Crystal & Symmetry & Case & Method & Remark & Result \\
\hline
zincblende gallium antimonide & F$\bar{4}$3m & applied [110]–[001] shear of +2.25% & BLYP & - & ΔE vs. the undeformed cell 1.600 meV atom⁻¹; σ$_{shear}$ 0.701 GPa \\
cubic zinc sulfide & - & ε$_{biax}$ = +0.8% in the (110) plane & PET-MAD-S 1.6 (machine-learned potential) & - & ΔE vs. the undeformed cell 1.090 meV atom⁻¹; half-trace of the in-plane stress tensor (compression negative) 1.120 GPa \\
MgZnPbSnS4 & P2/m & +2.4% uniaxial strain along [010], other dimensions held & PBEsol & - & ΔE vs. the undeformed cell 3.686 meV atom⁻¹; tension-positive uniaxial stress 2.319 GPa \\
HfSnS$_{4}$ & P$\bar{3}$m1 & ε$_{biax}$ = +1% in the (0001) plane & r2SCAN+D3(BJ) & - & ΔE vs. the undeformed cell 2.271 meV atom⁻¹; half-trace of the in-plane stress tensor (compression negative) 1.674 GPa \\
SrCuO6I & P312 & +1.5% uniaxial strain along [1-100], other dimensions held & AM05 & doubtful & ΔE vs. the undeformed cell 1.515 meV atom⁻¹; tension-positive uniaxial stress 2.358 GPa \\
CdZn2S2Se & C222 & +1.5% biaxial strain in the (001) plane & Stillinger-Weber (force field) & doubtful: it relaxed to a cell whose proportions differ from the given one's by over 8% & ΔE vs. the undeformed cell 3.555 meV atom⁻¹; half-trace of the in-plane stress tensor (compression negative) 1.718 GPa \\
In$_{3}$Ga$_{2}$P$_{2}$Sb$_{3}$ & R3m & ε_[0001] = +0.5%, uniaxial & HSE06 & - & ΔE vs. the undeformed cell 0.223 meV atom⁻¹; tension-positive uniaxial stress 0.496 GPa \\
Mg$_{2}$CdZn$_{3}$O$_{6}$ & P3m1 & ε$_{biax}$ = -0.8% in the (10$\bar{1}$0) plane & LDA & - & ΔE vs. the undeformed cell 1.401 meV atom⁻¹; half-trace of the in-plane stress tensor (compression negative) -2.892 GPa \\
YScN$_{2}$ & Pmmn & ε$_{biax}$ = +1.5% in the (001) plane & PET-OMat-S+D3(BJ) (machine-learned potential) & - & ΔE vs. the undeformed cell 7.035 meV atom⁻¹; half-trace of the in-plane stress tensor (compression negative) 5.726 GPa \\
Sc$_{3}$In$_{3}$GaN$_{7}$ & R3m & ε$_{biax}$ = +0.5% in the (0001) plane & r2SCAN & - & ΔE vs. the undeformed cell 0.850 meV atom⁻¹; half-trace of the in-plane stress tensor (compression negative) 2.314 GPa \\
ZnInAlS$_{4}$ & I$\bar{4}$ & ε$_{biax}$ = +1.5% in the (100) plane & r2SCAN & - & ΔE vs. the undeformed cell 1.986 meV atom⁻¹; half-trace of the in-plane stress tensor (compression negative) 0.915 GPa \\
Na$_{2}$LaBiS$_{4}$ & P2/m & ε_[100] = +1%, uniaxial & PBEsol & - & ΔE vs. the undeformed cell 0.341 meV atom⁻¹; tension-positive uniaxial stress 0.451 GPa \\
beta-beryllium oxide & - & ε$_{biax}$ = +4.5% in the (110) plane & Tersoff (force field) & - & ΔE vs. the undeformed cell 35.49 meV atom⁻¹; half-trace of the in-plane stress tensor (compression negative) 14.39 GPa \\
Sr$_{3}$Sc$_{2}$O$_{6}$ & I4/mmm & ε$_{biax}$ = -1.2% in the (001) plane & vdW-DF3-opt1 & - & ΔE vs. the undeformed cell 3.464 meV atom⁻¹; half-trace of the in-plane stress tensor (compression negative) -2.996 GPa \\
rhombohedral perovskite potassium niobate & - & ε_[1$\bar{1}$00] = +1.5%, uniaxial & AM05 & - & ΔE vs. the undeformed cell 0.833 meV atom⁻¹; tension-positive uniaxial stress 1.557 GPa \\
sodium gallate & I$\bar{4}$2d & ε$_{biax}$ = -2% in the (100) plane & PBEsol & - & ΔE vs. the undeformed cell 4.276 meV atom⁻¹; half-trace of the in-plane stress tensor (compression negative) -2.715 GPa \\
dolomite-type SrMgC$_{2}$O$_{6}$ & - & ε$_{biax}$ = +1% in the (0001) plane & r2SCAN & - & ΔE vs. the undeformed cell 1.390 meV atom⁻¹; half-trace of the in-plane stress tensor (compression negative) 1.937 GPa \\
L12 TiPd$_{3}$ & Pm$\bar{3}$m & ε_[111] = +3%, uniaxial & CHGNet 0.3.0 (machine-learned potential) & - & ΔE vs. the undeformed cell 4.755 meV atom⁻¹; tension-positive uniaxial stress 3.317 GPa \\
Sc2ZnSnO6 & R3 & +1% uniaxial strain along [0001] & rigid-ion Morse (force field) & - & ΔE vs. the undeformed cell 0.766 meV atom⁻¹; tension-positive uniaxial stress 2.136 GPa \\
RbNa$_{2}$H$_{3}$ & Immm & ε_[001] = -0.75%, uniaxial & rSCAN & - & ΔE vs. the undeformed cell 0.167 meV atom⁻¹; tension-positive uniaxial stress -0.246 GPa \\
FePt$_{2}$Ni & P4/mmm & ε_[001] = -2.25%, uniaxial & EAM (force field) & - & ΔE vs. the undeformed cell 1.013 meV atom⁻¹; tension-positive uniaxial stress -1.030 GPa \\
nickel trialuminide & C2/m & under uniaxial strain of +2% in the [100] direction, other dimensions fixed & MEAM (force field) & - & ΔE vs. the undeformed cell 6.331 meV atom⁻¹; tension-positive uniaxial stress 3.179 GPa \\
baddeleyite-type TiO2 & P21/c & +3% shear strain between [100] and [010] & PET-OMat-S (machine-learned potential) & - & ΔE vs. the undeformed cell 2.750 meV atom⁻¹; σ$_{shear}$ 2.963 GPa \\
Ag3VTe4 & P-43m & +2% biaxial strain in the (110) plane & AM05 & - & ΔE vs. the undeformed cell 2.510 meV atom⁻¹; half-trace of the in-plane stress tensor (compression negative) 0.658 GPa \\
YScIn$_{2}$N$_{4}$ & R$\bar{3}$m & ε_[0001] = +1.6%, uniaxial & PBEsol & - & ΔE vs. the undeformed cell 2.747 meV atom⁻¹; tension-positive uniaxial stress 4.615 GPa \\
InAlN$_{2}$ & I$\bar{4}$2d & under uniaxial strain of -1.5% in the [001] direction, other dimensions fixed & vdW-DF-cx & - & ΔE vs. the undeformed cell 1.873 meV atom⁻¹; tension-positive uniaxial stress -3.097 GPa \\
orthorhombic Sb2Se3 & Pnma & -2% biaxial strain in the (010) plane & r2SCAN+D3(BJ) & doubtful & ΔE vs. the undeformed cell 3.254 meV atom⁻¹ \\
Bi$_{2}$OS$_{2}$ & P4/nmm & ε$_{biax}$ = -1.5% in the (110) plane & rVV10 & - & ΔE vs. the undeformed cell 4.864 meV atom⁻¹; half-trace of the in-plane stress tensor (compression negative) -2.368 GPa \\
BeCd$_{2}$ZnS$_{4}$ & R3m & ε_[11$\bar{2}$0] = -1.2%, uniaxial & PBEsol & - & ΔE vs. the undeformed cell 0.593 meV atom⁻¹; tension-positive uniaxial stress -0.774 GPa \\
In3Al2AsSb4 & R3m & -2% biaxial strain in the (10-10) plane & PBEsol & - & ΔE vs. the undeformed cell 6.987 meV atom⁻¹; half-trace of the in-plane stress tensor (compression negative) -1.861 GPa \\
Sc6AlGaSi4 & C2/m & -0.8% biaxial strain in the (001) plane & PET-OMAD-S (machine-learned potential) & - & ΔE vs. the undeformed cell 1.792 meV atom⁻¹; half-trace of the in-plane stress tensor (compression negative) -1.974 GPa \\
Cu$_{4}$Zr$_{2}$Se$_{3}$S$_{3}$ & Cm & ε$_{biax}$ = -3% in the (001) plane & PBEsol & - & ΔE vs. the undeformed cell 11.90 meV atom⁻¹; half-trace of the in-plane stress tensor (compression negative) -3.458 GPa \\